Relaxed structures from a DFT study of W on Si's site near the interface of Si4O5N2 on Si(001)

They can include metastable forms and reference structures, such as a clean host or a free molecule. Learned potentials proposed many of the starting structures, and made any amorphous part.

A periodic cell (H6N22O54Si153W, net moment 2 μB), relaxed in r2SCAN:
236
Lattice="11.5491 0 0 0 11.5491 0 -0.5436 -0.5228 28.8671" pbc="T T T"
O 10.907 7.379 0.192
O 3.313 11.336 0.346
O 0.414 11.373 0.338
Si 10.319 11.461 0.519
O 5.143 6.032 0.593
Si 4.957 11.268 0.645
Si 9.305 3.915 0.656
Si 4.566 7.545 0.652
Si 5.172 3.296 0.833
Si 2.209 3.439 0.808
Si 9.46 7.484 1.033
Si 2.268 7.553 1.034
Si 1.862 11.341 1.157
Si 9.597 1.826 1.834
O 5.571 8.085 1.817
Si 5.451 5.248 2.046
Si 1.774 5.489 2.046
Si 9.547 9.615 1.979
Si 5.504 1.474 2.149
Si 9.336 5.572 2.3
Si 5.539 9.667 2.296
Si 1.909 1.751 2.388
Si 1.818 9.397 2.389
Si 7.608 1.732 3.276
Si 7.614 9.665 3.411
Si 11.371 1.855 3.456
Si 3.635 5.552 3.523
Si 7.349 5.63 3.462
Si 11.389 5.564 3.455
Si 11.338 9.458 3.527
Si 3.774 1.683 3.724
Si 3.693 9.548 3.749
Si 7.482 7.629 4.738
Si 7.586 -0.056 4.838
Si 7.497 3.656 4.752
Si 11.354 7.504 4.831
Si 11.369 11.44 4.811
Si 3.715 3.683 4.944
Si 11.38 3.707 4.886
Si 3.698 7.503 4.893
Si 3.676 11.4 5.107
Si 9.48 -0.114 6.211
Si 5.654 3.672 6.244
Si 9.415 3.7 6.181
Si 1.735 7.534 6.202
Si 9.404 7.532 6.152
Si 5.633 7.559 6.215
Si 1.753 3.682 6.254
Si 1.679 11.427 6.273
Si 5.684 11.403 6.267
Si 9.444 9.473 7.527
Si 1.729 1.777 7.625
Si 5.629 1.76 7.612
Si 9.456 1.789 7.582
Si 1.75 5.628 7.591
Si 5.656 5.625 7.574
Si 9.421 5.629 7.555
Si 1.713 9.47 7.555
Si 5.626 9.469 7.594
Si 3.682 1.748 8.934
Si 3.702 5.63 8.928
Si 11.358 5.628 8.935
Si 3.649 9.492 8.892
Si 7.548 9.476 8.936
Si 11.359 9.479 8.916
Si 7.541 1.751 8.955
Si 11.367 1.774 8.966
Si 7.54 5.628 8.965
Si -0.173 -0.166 10.319
Si 3.66 -0.171 10.296
Si 7.528 -0.167 10.331
Si -0.172 3.691 10.299
Si 3.687 3.673 10.267
Si 7.527 3.675 10.281
Si -0.17 7.581 10.283
Si 3.664 7.59 10.267
Si 7.541 7.572 10.301
Si 9.439 3.637 11.62
Si 1.774 3.652 11.638
Si 5.603 3.679 11.629
Si 9.471 7.598 11.642
Si 5.588 7.654 11.619
Si 1.764 -0.176 11.694
Si 5.569 -0.167 11.668
Si 9.459 -0.161 11.689
Si 1.75 7.552 11.662
Si 9.483 5.603 12.846
Si 5.542 5.685 12.848
Si 5.569 1.754 13.013
Si 1.757 5.577 12.965
Si 1.747 1.75 13.062
Si 9.444 1.756 13.056
Si 1.806 9.456 13.082
Si 5.619 9.517 13.115
Si 9.452 9.489 13.081
Si 7.518 5.766 14.043
Si -0.213 5.421 14.246
Si 3.699 5.661 14.304
Si -0.186 1.7 14.438
Si 7.482 1.719 14.38
Si 3.682 1.806 14.428
Si -0.149 9.41 14.4
Si 3.715 9.451 14.525
Si 7.558 9.619 14.518
Si 7.329 3.851 15.286
Si -0.126 7.348 15.516
Si 7.528 7.541 15.589
Si 3.615 3.795 15.742
Si -0.185 -0.245 15.804
Si 3.745 -0.105 15.805
Si -0.266 3.599 15.835
Si 3.739 7.462 15.861
Si 7.622 -0.019 16.055
Si 9.066 3.844 16.75
Si 5.621 4.441 16.795
Si 9.486 7.066 16.762
Si 1.691 6.848 16.897
Si 5.777 6.792 16.945
Si 1.754 0.198 16.993
H 1.735 1.696 16.992
Si 1.704 4.354 17.052
Si 5.581 -0.047 17.308
N 9.283 5.414 17.41
Si 9.678 -0.053 17.468
O 8.302 2.745 17.784
O 1.383 7.798 18.204
O 5.365 10.104 18.206
O 6.039 3.951 18.343
N 5.644 1.339 18.428
N 9.77 7.623 18.397
O 9.455 10.219 18.446
O 10.239 1.082 18.543
O 1.982 3.713 18.548
O 6.269 6.969 18.508
Si 6.894 2.595 18.603
Si 9.693 6.001 18.942
Si 1.843 -0.054 19.314
Si 9.377 8.921 19.402
O 11.119 5.434 19.466
Si 4.425 9.93 19.545
N 3.553 -0.115 19.606
Si 1.812 8.356 19.647
O 3.421 8.651 19.55
Si 4.528 1.311 19.788
N 1.042 1.482 19.934
Si 7.125 7.061 19.884
N 1.17 9.974 19.942
Si 10.87 1.295 20.041
Si 1.914 3.036 20.023
N 7.791 8.662 20.005
O 7.383 2.324 20.113
N 8.48 5.937 20.121
N 3.476 2.519 20.567
O 1.351 7.102 20.663
O 10.374 9.001 20.73
O 7.555 -0.3 20.789
Si 0.438 5.703 20.817
O 5.408 9.701 20.809
O 10.116 2.479 20.861
H 6.138 6.834 20.94
O 10.655 -0.026 20.951
O 1.316 4.292 20.972
Si 7.014 9.745 21.059
Si -0.068 10.144 21.119
Si 7.027 1.177 21.226
N 5.35 1.139 21.342
Si 9.011 5.668 21.727
N 10.747 5.885 22.039
H 2.882 0.524 22.084
Si 3.867 1.609 22.07
Si 9.208 2.688 22.21
O 8.596 4.175 22.187
O 7.967 1.658 22.448
O 8.107 6.716 22.567
O 7.322 9.289 22.597
O 0.706 10.18 22.552
Si 7.239 7.842 23.325
O 5.653 7.448 23.378
O 10.127 2.498 23.511
O 3.944 2.049 23.641
H 1.333 4.848 23.718
Si 10.954 6.187 23.731
Si 1.039 10.812 24.029
O 10.766 7.764 24.106
O -0.092 0.379 24.228
N 0.878 5.526 24.316
O 3.253 8.143 24.326
O 2.47 -0.024 24.365
H 7.084 4.407 24.376
O 9.646 5.541 24.473
Si 10.518 1.558 24.745
Si 4.722 7.547 24.698
Si 3.569 1.053 24.915
N 7.841 7.787 24.928
N 0.889 9.495 25.096
N 7.114 4.991 25.2
Si 8.394 6.125 25.335
O 4.893 0.27 25.427
O 4.599 6.062 25.391
Si 10.909 8.794 25.359
O 9.786 9.948 25.443
Si 2.227 8.556 25.537
O 9.274 0.953 25.59
O -0.158 2.521 25.71
N 5.389 8.651 25.837
Si 1.379 5.634 25.967
Si 7.07 8.873 26.046
N 7.282 10.601 26.034
O 3.042 1.981 26.136
Si 5.735 5.188 26.194
O 1.9 7.133 26.237
Si 8.914 11.058 26.255
O 2.43 4.471 26.423
O 2.978 9.462 26.633
Si 5.924 -0.052 26.662
N 5.094 3.719 26.828
O 10.903 8.015 26.767
Si 3.406 3.309 27.033
N 0.019 5.404 26.981
N 8.877 6.232 26.955
Si 4.454 9.137 27.183
O 6.467 1.338 27.292
W -0.269 3.484 27.286
O 6.296 6.077 27.442
Si 10.455 6.606 27.456
O 7.454 8.431 27.569
O 9.253 -0.474 27.845
N 5.11 10.565 27.9
Si 6.094 2.787 27.952
Si 7.629 6.845 27.969
O 4.329 7.915 28.217
O 7.492 3.424 28.467
H 1.213 7.285 28.545
O 0.493 2.418 28.65
O 9.976 3.921 28.6
N 3.139 2.977 28.734

A periodic cell (H6N22O54Si153W), relaxed in r2SCAN:
236
Lattice="11.5491 0 0 0 11.5491 0 -0.5436 -0.5228 28.8671" pbc="T T T"
O 10.882 7.307 0.156
O 0.41 11.218 0.311
O 3.317 11.274 0.34
Si 2.017 3.584 0.428
Si 9.129 4.083 0.513
O 5.13 6.041 0.545
Si 4.549 7.554 0.617
Si 10.323 11.227 0.585
Si 4.962 11.263 0.641
Si 5.129 3.304 0.738
O 9.211 2.511 0.821
Si 9.434 7.392 0.999
Si 2.248 7.57 1.009
Si 1.857 11.311 1.14
O 5.542 8.069 1.805
Si 9.548 1.442 2.029
Si 5.394 5.232 1.994
Si 1.738 5.486 1.975
Si 9.541 9.458 2.016
Si 5.475 1.495 2.097
Si 1.818 1.853 2.132
Si 9.268 5.518 2.306
Si 5.536 9.648 2.292
Si 1.827 9.389 2.404
Si 7.527 1.622 3.353
Si 11.404 1.804 3.447
Si 11.366 5.514 3.409
Si 7.594 9.601 3.428
Si 3.585 5.536 3.478
Si 7.278 5.58 3.452
Si 11.349 9.399 3.542
Si 3.661 1.717 3.573
Si 3.697 9.532 3.754
Si 7.451 7.57 4.744
Si 7.471 3.606 4.751
Si 11.337 7.441 4.824
Si 11.366 11.396 4.809
Si 3.679 3.66 4.891
Si 11.371 3.67 4.864
Si 3.677 7.475 4.875
Si 7.529 11.406 4.892
Si 3.628 11.442 5.023
Si 9.386 7.491 6.145
Si 5.613 3.636 6.218
Si 1.74 3.662 6.236
Si 9.403 3.669 6.165
Si 1.72 7.493 6.194
Si 5.6 7.519 6.215
Si 9.467 11.408 6.205
Si 1.673 11.397 6.261
Si 5.605 11.378 6.259
Si 9.412 5.594 7.55
Si 1.704 9.439 7.541
Si 9.434 9.442 7.517
Si 5.606 1.736 7.604
Si 1.717 1.754 7.608
Si 9.445 1.763 7.574
Si 1.744 5.596 7.59
Si 5.632 5.585 7.567
Si 5.58 9.44 7.583
Si 3.665 1.726 8.93
Si 7.526 1.732 8.944
Si 3.689 5.604 8.935
Si 11.35 5.604 8.932
Si 3.625 9.458 8.9
Si 7.524 9.46 8.912
Si 11.351 9.457 8.907
Si 11.36 1.754 8.957
Si 7.525 5.599 8.954
Si -0.177 -0.186 10.312
Si 7.52 -0.187 10.32
Si 3.681 3.648 10.271
Si -0.175 3.669 10.297
Si 7.521 3.653 10.277
Si -0.173 7.561 10.278
Si 3.653 7.565 10.277
Si 7.529 7.556 10.284
Si 3.65 11.356 10.294
Si 1.769 3.635 11.642
Si 9.437 3.621 11.617
Si 5.601 3.66 11.63
Si 5.585 7.638 11.617
Si 9.464 7.587 11.632
Si 1.759 -0.191 11.694
Si 5.564 -0.183 11.663
Si 9.455 -0.176 11.681
Si 1.742 7.538 11.671
Si 9.485 5.592 12.839
Si 5.545 5.67 12.846
Si 5.573 1.737 13.016
Si 1.76 5.563 12.969
Si 1.751 1.736 13.065
Si 9.448 1.74 13.054
Si 1.803 9.447 13.092
Si 5.623 9.505 13.115
Si 9.455 9.478 13.079
Si 7.522 5.757 14.04
Si -0.21 5.42 14.246
Si 3.706 5.649 14.306
Si -0.179 1.695 14.44
Si 7.49 1.708 14.383
Si 3.687 1.796 14.434
Si -0.151 9.414 14.415
Si 3.722 9.445 14.53
Si 7.567 9.613 14.52
Si 7.342 3.843 15.285
Si -0.114 7.346 15.522
Si 7.541 7.532 15.587
Si 3.631 3.788 15.75
Si -0.171 -0.234 15.827
Si 3.762 -0.111 15.816
Si -0.251 3.599 15.832
Si 3.753 7.454 15.862
Si 7.649 -0.023 16.064
Si 9.086 3.844 16.742
Si 5.642 4.433 16.803
Si 9.499 7.062 16.765
Si 5.795 6.787 16.949
Si 1.706 6.851 16.905
Si 1.775 0.192 17.012
H 1.758 1.69 17.011
Si 1.718 4.352 17.058
Si 5.612 -0.046 17.309
N 9.295 5.41 17.413
Si 9.706 -0.027 17.509
O 8.331 2.74 17.774
O 1.413 7.817 18.206
O 5.395 10.105 18.207
N 5.689 1.339 18.431
O 6.072 3.949 18.351
N 9.788 7.617 18.4
O 6.295 6.974 18.508
O 9.511 10.223 18.462
O 10.244 1.109 18.606
Si 6.935 2.596 18.612
O 1.992 3.703 18.55
Si 9.71 5.994 18.945
Si 1.875 -0.052 19.338
Si 9.414 8.918 19.407
O 11.14 5.427 19.461
N 3.59 -0.108 19.61
O 3.458 8.656 19.561
Si 4.462 9.937 19.551
Si 1.847 8.36 19.655
Si 4.572 1.317 19.785
Si 7.15 7.069 19.885
N 1.073 1.478 19.966
Si 1.944 3.035 20.031
N 7.824 8.67 20.003
N 1.21 9.975 19.976
Si 10.901 1.298 20.1
O 7.447 2.339 20.118
N 8.495 5.927 20.127
N 3.513 2.525 20.56
O 1.384 7.098 20.658
O 10.413 8.985 20.736
O 7.605 -0.277 20.786
Si 0.462 5.706 20.809
O 5.452 9.722 20.812
H 6.159 6.85 20.938
O 10.669 -0.045 20.966
O 10.209 2.464 21.006
O 1.343 4.296 20.974
Si 7.06 9.769 21.052
Si -0.043 10.136 21.139
Si 7.09 1.202 21.239
N 5.407 1.165 21.336
Si 9.032 5.67 21.734
N 10.767 5.909 22.022
H 2.944 0.521 22.074
Si 3.916 1.616 22.059
O 8.654 4.178 22.238
Si 9.276 2.695 22.338
O 8.023 1.662 22.483
O 8.118 6.727 22.559
O 7.389 9.323 22.588
O 0.698 10.212 22.586
O 5.674 7.531 23.343
Si 7.271 7.877 23.31
O 3.991 2.055 23.625
O 10.127 2.55 23.711
H 1.352 4.915 23.693
Si 10.971 6.241 23.705
O 10.771 7.823 24.063
Si 1.059 10.838 24.056
O 2.518 -0.038 24.34
O -0.028 0.447 24.306
H 7.092 4.448 24.291
N 0.888 5.586 24.291
O 3.259 8.203 24.308
O 9.672 5.589 24.452
Si 4.735 7.61 24.658
Si 3.601 1.055 24.888
Si 10.601 1.595 24.919
N 7.862 7.814 24.916
N 7.114 5.026 25.119
N 0.896 9.52 25.12
O 4.604 6.111 25.304
Si 8.4 6.143 25.298
O 4.923 0.291 25.429
Si 10.92 8.805 25.355
Si 2.24 8.582 25.537
O 9.81 9.964 25.498
O 9.377 0.967 25.774
N 5.409 8.689 25.82
Si 1.396 5.654 25.94
O -0.028 2.48 25.965
Si 7.091 8.9 26.036
N 7.311 10.631 26.05
O 3.03 1.993 26.071
Si 5.727 5.225 26.101
O 1.908 7.158 26.226
O 2.505 4.529 26.279
Si 8.943 11.05 26.347
O 2.997 9.49 26.625
Si 5.953 -0.015 26.669
N 5.084 3.749 26.714
O 10.909 7.96 26.726
Si 3.402 3.343 26.924
N 8.875 6.192 26.927
N 0.061 5.361 26.973
Si 4.474 9.169 27.169
O 6.496 1.394 27.269
O 6.271 6.13 27.348
Si 10.465 6.555 27.413
W -0.231 3.475 27.518
O 7.488 8.431 27.55
Si 6.082 2.869 27.85
Si 7.618 6.834 27.92
N 5.13 10.592 27.898
O 9.205 10.975 27.947
O 7.449 3.694 28.219
O 4.346 7.947 28.206
H 1.172 7.327 28.532
N 3.111 2.998 28.612
O 10.06 3.934 28.748

A periodic cell (H6N22O54Si153W, charge -1, net moment 1 μB), relaxed in r2SCAN:
236
Lattice="11.5491 0 0 0 11.5491 0 -0.5436 -0.5228 28.8671" pbc="T T T"
O 0.564 11.303 0.133
O 10.881 7.433 0.196
O 3.394 11.285 0.352
Si 2.099 3.663 0.56
O 5.088 6.04 0.585
Si 4.546 7.567 0.654
Si 5.033 11.241 0.655
Si 5.15 3.307 0.798
Si 9.234 3.926 0.786
Si 2.245 7.642 1.03
Si 9.441 7.601 1.069
Si 1.91 11.357 1.085
Si 9.604 1.762 1.784
O 5.542 8.061 1.845
Si 5.414 5.256 2.034
Si 1.762 5.575 2.037
Si 9.422 9.752 1.987
Si 5.496 1.484 2.116
Si 1.831 1.877 2.148
Si 9.287 5.664 2.316
Si 5.561 9.64 2.34
Si 1.752 9.464 2.398
Si 7.6 1.676 3.239
Si 11.373 1.843 3.393
Si 11.361 5.585 3.442
Si 3.609 5.577 3.521
Si 7.306 5.624 3.48
Si 11.23 9.449 3.485
Si 7.614 9.555 3.482
Si 3.676 1.735 3.585
Si 3.654 9.562 3.727
Si 7.492 3.621 4.718
Si 11.369 3.697 4.836
Si 11.342 7.523 4.824
Si 7.416 7.584 4.81
Si 7.555 11.448 4.822
Si 11.354 11.427 4.768
Si 3.684 3.68 4.902
Si 3.669 7.524 4.895
Si 3.621 11.457 5.025
Si 9.465 -0.103 6.181
Si 1.732 3.678 6.227
Si 5.633 3.654 6.206
Si 9.409 3.692 6.152
Si 1.709 7.528 6.204
Si 9.389 7.519 6.151
Si 1.653 11.431 6.241
Si 5.631 11.43 6.218
Si 5.577 7.539 6.254
Si 9.415 5.616 7.544
Si 1.7 9.477 7.538
Si 9.432 9.479 7.505
Si 1.713 1.774 7.605
Si 5.606 1.76 7.597
Si 9.445 1.787 7.566
Si 1.738 5.616 7.582
Si 5.618 5.595 7.574
Si 5.587 9.491 7.569
Si 3.663 1.748 8.925
Si 7.527 1.756 8.938
Si 3.679 5.606 8.936
Si 7.524 5.618 8.947
Si 11.348 5.618 8.93
Si 3.629 9.497 8.887
Si 7.527 9.492 8.905
Si 11.346 9.484 8.901
Si 11.356 1.775 8.955
Si -0.179 -0.165 10.311
Si 3.65 -0.168 10.294
Si 7.52 -0.162 10.318
Si -0.177 3.686 10.299
Si 3.673 3.66 10.278
Si 7.518 3.674 10.276
Si -0.176 7.581 10.267
Si 3.655 7.586 10.255
Si 7.528 7.578 10.271
Si 1.764 3.646 11.648
Si 9.434 3.636 11.618
Si 5.598 3.677 11.631
Si 9.461 7.6 11.622
Si 5.583 7.653 11.605
Si 1.757 -0.174 11.693
Si 5.564 -0.164 11.663
Si 9.453 -0.159 11.681
Si 1.745 7.552 11.655
Si 9.482 5.608 12.839
Si 5.543 5.689 12.844
Si 5.571 1.753 13.018
Si 1.758 5.58 12.964
Si 1.747 1.746 13.07
Si 9.446 1.754 13.057
Si 1.807 9.455 13.079
Si 5.621 9.517 13.107
Si 9.452 9.488 13.071
Si 7.52 5.77 14.042
Si -0.211 5.431 14.247
Si 3.703 5.665 14.306
Si -0.182 1.7 14.445
Si 7.487 1.72 14.385
Si 3.685 1.805 14.436
Si -0.148 9.412 14.397
Si 3.722 9.452 14.525
Si 7.563 9.618 14.513
Si 7.342 3.855 15.29
Si -0.116 7.355 15.524
Si 7.54 7.543 15.592
Si 3.628 3.8 15.746
Si -0.171 -0.247 15.811
Si 3.757 -0.107 15.814
Si -0.253 3.606 15.835
Si 3.75 7.465 15.87
Si 7.64 -0.021 16.056
Si 9.084 3.855 16.749
Si 5.638 4.439 16.804
Si 9.5 7.076 16.774
Si 1.701 6.862 16.914
Si 1.768 0.178 17.012
H 1.745 1.677 17.018
Si 5.795 6.792 16.954
Si 1.719 4.361 17.059
Si 5.604 -0.051 17.31
N 9.303 5.422 17.416
Si 9.7 -0.049 17.479
O 8.327 2.751 17.781
O 1.397 7.821 18.221
O 5.388 10.1 18.209
N 5.679 1.333 18.431
O 6.062 3.945 18.351
N 9.794 7.629 18.411
O 10.266 1.099 18.542
O 2.006 3.703 18.546
O 6.3 6.969 18.513
O 9.483 10.227 18.463
Si 6.926 2.591 18.609
Si 9.722 6.002 18.949
Si 1.873 -0.06 19.341
Si 9.405 8.927 19.42
O 11.153 5.438 19.465
N 3.587 -0.114 19.614
O 3.443 8.653 19.561
Si 4.453 9.928 19.553
Si 1.833 8.359 19.673
Si 4.57 1.309 19.794
N 1.076 1.478 19.944
Si 7.156 7.056 19.892
Si 10.9 1.309 20.041
Si 1.95 3.031 20.026
N 7.819 8.659 20.016
N 1.205 9.977 20.003
O 7.431 2.317 20.113
N 8.508 5.926 20.126
N 3.515 2.519 20.565
O 1.378 7.094 20.674
O 7.59 -0.304 20.806
Si 0.466 5.692 20.826
O 10.399 9.015 20.752
O 5.438 9.702 20.815
O 10.656 -0.015 20.935
O 10.173 2.499 20.877
H 6.161 6.827 20.94
O 1.349 4.284 20.968
Si 7.043 9.742 21.074
Si 7.085 1.182 21.242
Si -0.057 10.169 21.159
N 5.402 1.153 21.346
Si 9.037 5.657 21.737
N 10.773 5.857 22.04
H 2.929 0.528 22.083
Si 3.913 1.613 22.073
Si 9.289 2.695 22.248
O 8.63 4.163 22.207
O 8.052 1.65 22.454
O 8.123 6.713 22.552
O 7.348 9.282 22.607
O 0.659 10.287 22.614
Si 7.264 7.83 23.333
O 5.676 7.445 23.376
O 10.249 2.541 23.53
O 3.993 2.052 23.638
Si 10.981 6.173 23.734
H 1.137 4.618 23.889
O 10.845 7.765 24.032
Si 1.086 10.856 24.1
O 3.262 8.119 24.338
O 2.578 -0.075 24.357
O 0.099 0.531 24.417
H 7.098 4.428 24.356
N 0.866 5.476 24.354
O 9.656 5.564 24.468
Si 4.741 7.542 24.698
Si 10.62 1.68 24.844
Si 3.627 1.048 24.912
N 7.874 7.777 24.928
N 0.914 9.5 25.114
N 7.138 4.989 25.194
Si 10.928 8.78 25.305
O 9.821 9.956 25.276
O 4.959 0.3 25.436
O 4.632 6.06 25.388
Si 8.415 6.118 25.36
O 9.312 0.986 25.502
Si 2.235 8.53 25.551
N 5.413 8.653 25.822
O -0.178 2.707 25.867
Si 1.342 5.589 26.022
Si 7.098 8.872 26.035
N 7.32 10.6 25.979
O 3.058 1.986 26.101
Si 8.962 11.062 26.116
Si 5.764 5.186 26.192
O 1.85 7.113 26.225
O 2.495 4.499 26.379
O 3.001 9.427 26.644
Si 5.987 -0.053 26.667
O 10.862 7.956 26.684
N 5.137 3.701 26.797
Si 3.439 3.325 26.982
N 8.883 6.184 26.984
N 0.034 5.32 27.094
Si 4.49 9.134 27.179
O 6.527 1.334 27.312
O 6.311 6.065 27.45
Si 10.47 6.572 27.474
O 7.471 8.421 27.546
W -0.278 3.359 27.636
O 9.342 11.002 27.682
Si 6.127 2.791 27.949
N 5.162 10.556 27.888
Si 7.641 6.845 27.99
O 10.805 1.55 28.161
O 4.38 7.92 28.225
O 7.536 3.436 28.463
H 1.19 7.334 28.534
N 3.141 3.005 28.668
Si 10.239 0.182 28.816
O 10.038 3.96 28.831

A periodic cell (H6N22O54Si153W), relaxed in r2SCAN:
236
Lattice="11.5491 0 0 0 11.5491 0 -0.5436 -0.5228 28.8671" pbc="T T T"
O 0.587 11.376 0.092
O 10.89 7.404 0.204
O 3.399 11.309 0.339
Si 2.124 3.696 0.602
O 5.086 6.034 0.582
Si 5.038 11.237 0.646
Si 4.558 7.565 0.651
Si 5.143 3.299 0.802
Si 9.191 3.924 0.799
Si 2.256 7.66 1.017
Si 9.439 7.604 1.068
Si 1.921 11.384 1.072
Si 9.61 1.762 1.81
O 5.541 8.055 1.852
Si 5.417 5.251 2.032
Si 1.765 5.61 2.05
Si 9.431 9.757 1.984
Si 5.496 1.477 2.114
Si 1.828 1.888 2.162
Si 9.296 5.673 2.32
Si 5.559 9.64 2.334
Si 1.75 9.484 2.379
Si 7.588 1.682 3.248
Si 11.378 1.856 3.412
Si 11.365 5.592 3.45
Si 3.621 5.581 3.526
Si 7.308 5.623 3.477
Si 11.238 9.461 3.481
Si 7.613 9.565 3.473
Si 3.684 1.747 3.591
Si 3.651 9.573 3.716
Si 7.495 3.628 4.725
Si 11.344 7.536 4.824
Si 7.423 7.591 4.801
Si 11.357 11.431 4.776
Si 7.557 11.45 4.825
Si 3.686 3.689 4.909
Si 11.371 3.709 4.85
Si 3.667 7.537 4.89
Si 3.616 -0.088 5.023
Si 1.655 -0.111 6.248
Si 5.628 -0.112 6.215
Si 9.465 -0.096 6.184
Si 1.735 3.685 6.236
Si 5.635 3.661 6.211
Si 9.409 3.699 6.161
Si 1.712 7.536 6.204
Si 5.58 7.548 6.244
Si 9.389 7.527 6.15
Si 9.416 5.625 7.546
Si 1.701 9.482 7.541
Si 9.433 9.485 7.507
Si 1.714 1.781 7.61
Si 5.607 1.765 7.598
Si 9.446 1.793 7.57
Si 1.739 5.626 7.585
Si 5.621 5.606 7.572
Si 5.588 9.497 7.565
Si 3.665 1.754 8.927
Si 7.527 1.761 8.94
Si 3.681 5.615 8.936
Si 7.525 5.627 8.947
Si 11.349 5.625 8.932
Si 3.632 9.502 8.887
Si 7.526 9.499 8.905
Si 11.346 9.489 8.903
Si 11.357 1.78 8.959
Si -0.178 -0.16 10.313
Si 3.651 -0.164 10.294
Si 7.52 -0.157 10.319
Si -0.176 3.692 10.3
Si 3.674 3.668 10.278
Si 7.518 3.681 10.275
Si -0.175 7.587 10.27
Si 3.658 7.592 10.257
Si 7.528 7.585 10.272
Si 9.434 3.642 11.618
Si 1.765 3.651 11.648
Si 5.598 3.683 11.631
Si 9.461 7.606 11.623
Si 5.584 7.659 11.607
Si 1.759 -0.17 11.693
Si 5.564 -0.159 11.663
Si 9.453 -0.154 11.682
Si 1.746 7.558 11.655
Si 9.482 5.613 12.839
Si 5.544 5.694 12.845
Si 5.571 1.758 13.018
Si 1.759 5.585 12.965
Si 1.748 1.751 13.069
Si 9.447 1.759 13.057
Si 1.809 9.46 13.08
Si 5.621 9.522 13.108
Si 9.453 9.492 13.071
Si 7.52 5.772 14.043
Si -0.211 5.434 14.246
Si 3.703 5.669 14.306
Si -0.181 1.704 14.444
Si 7.487 1.723 14.384
Si 3.685 1.809 14.436
Si -0.147 9.415 14.396
Si 3.722 9.456 14.525
Si 7.563 9.621 14.513
Si 7.341 3.856 15.29
Si -0.115 7.359 15.523
Si 7.538 7.546 15.592
Si 3.629 3.803 15.746
Si -0.169 -0.244 15.81
Si 3.759 -0.104 15.814
Si -0.252 3.609 15.834
Si 3.748 7.469 15.868
Si 7.64 -0.018 16.055
Si 9.085 3.855 16.747
Si 5.639 4.44 16.807
Si 9.499 7.08 16.77
Si 1.7 6.866 16.914
Si 1.77 0.179 17.012
H 1.746 1.678 17.022
Si 5.791 6.794 16.951
Si 1.72 4.364 17.058
Si 5.606 -0.049 17.311
N 9.302 5.425 17.41
Si 9.7 -0.048 17.476
O 8.331 2.754 17.785
O 1.394 7.822 18.222
O 5.389 10.102 18.21
N 5.683 1.334 18.436
O 6.064 3.946 18.354
N 9.791 7.63 18.409
O 10.269 1.098 18.541
O 2.007 3.708 18.547
O 6.292 6.974 18.512
O 9.481 10.23 18.464
Si 6.929 2.594 18.612
Si 9.72 6.003 18.942
Si 1.876 -0.059 19.341
Si 9.403 8.928 19.417
O 11.149 5.437 19.461
N 3.589 -0.112 19.618
O 3.443 8.654 19.561
Si 4.454 9.929 19.552
Si 1.833 8.36 19.673
Si 4.573 1.31 19.795
N 1.079 1.479 19.944
Si 7.151 7.057 19.886
Si 10.904 1.309 20.037
Si 1.952 3.032 20.023
N 7.818 8.658 20.018
N 1.207 9.979 20.01
O 7.435 2.316 20.118
N 8.502 5.923 20.119
N 3.516 2.521 20.567
O 1.375 7.095 20.675
O 7.59 -0.307 20.817
Si 0.468 5.691 20.816
O 10.396 9.017 20.753
O 5.436 9.701 20.817
O 10.66 -0.009 20.941
O 10.179 2.502 20.872
H 6.164 6.826 20.941
O 1.347 4.284 20.969
Si 7.04 9.74 21.073
Si 7.087 1.181 21.245
Si -0.06 10.17 21.156
N 5.403 1.155 21.352
Si 9.032 5.648 21.722
N 10.768 5.854 22.031
H 2.925 0.53 22.086
Si 3.911 1.614 22.07
Si 9.293 2.69 22.239
O 8.635 4.159 22.212
O 8.06 1.646 22.458
O 8.129 6.697 22.561
O 7.341 9.271 22.609
O 0.643 10.279 22.625
Si 7.263 7.818 23.325
O 5.677 7.42 23.381
O 10.266 2.538 23.522
O 3.983 2.047 23.642
Si 10.966 6.169 23.716
H 1.099 4.589 23.866
O 10.841 7.759 24.032
Si 1.094 10.839 24.101
H 7.089 4.431 24.347
N 0.843 5.447 24.342
O 3.257 8.091 24.348
O 2.589 -0.103 24.36
O 0.122 0.526 24.448
O 9.664 5.554 24.484
Si 4.743 7.527 24.698
Si 10.629 1.674 24.828
Si 3.632 1.03 24.903
N 7.878 7.769 24.924
N 0.919 9.482 25.121
N 7.137 4.979 25.195
Si 10.934 8.766 25.306
O 9.831 9.946 25.32
O 4.969 0.288 25.424
O 4.622 6.05 25.403
Si 8.411 6.112 25.353
O 9.322 0.989 25.496
Si 2.231 8.501 25.558
N 5.417 8.647 25.815
O -0.175 2.714 25.87
Si 1.342 5.555 25.985
Si 7.102 8.866 26.026
N 7.327 10.595 25.98
O 3.065 1.95 26.112
Si 8.961 11.07 26.117
Si 5.763 5.176 26.192
O 1.829 7.072 26.222
O 2.454 4.445 26.381
Si 5.988 -0.061 26.659
O 10.884 7.917 26.678
O 2.995 9.381 26.665
N 5.126 3.692 26.793
Si 3.438 3.296 26.977
N 8.887 6.169 26.983
N 0.022 5.252 27.105
Si 4.499 9.12 27.176
O 6.526 1.327 27.309
O 6.317 6.048 27.453
Si 10.459 6.566 27.484
O 7.479 8.412 27.538
W -0.296 3.362 27.63
O 9.327 -0.475 27.692
Si 6.106 2.776 27.945
N 5.163 10.549 27.879
Si 7.64 6.838 27.988
O 10.804 1.61 28.139
O 4.415 7.908 28.226
O 7.501 3.434 28.481
H 1.19 7.314 28.517
N 3.128 3.005 28.667
Si 10.23 0.205 28.84
O 9.981 3.913 28.769
